First-principles data

crystal	space group	theory	Fermi-level density of states D(E$_F$) of the bulk crystal [states/(eV atom)]
W2N	I41/amd	r²SCAN	0.504